Simulation summary

compound, symmetry, system, method, ΔH_f [eV atom⁻¹]
CaCu1.5Rh0.5Si2, I4/mmm, random alloy, r2SCAN, -0.56
ZnSnAsP, I-42d, random alloy, r²SCAN+rVV10, -0.25
ordered Mg₀.₂₅Hg₀.₂₅Cd₀.₅S, I-42m, -, r²SCAN+rVV10, -0.85
Sr₂InTaO₆, C2/m, -, r2SCAN, -2.97